| compound | functional | result |
|---|---|---|
| hexagonal ZnO (10-10)/tetragonal HfO2 (001) interface | r2SCAN+rVV10 | work of separation 1.57 J/m²; shortest distance across 1.95 Å; interface dipole -0.794 eV |
| tetragonal BaTiO3 (100)/cubic SrTiO3 (100) interface | r2SCAN+rVV10 | work of separation 2.75 J/m²; shortest distance across 2.02 Å |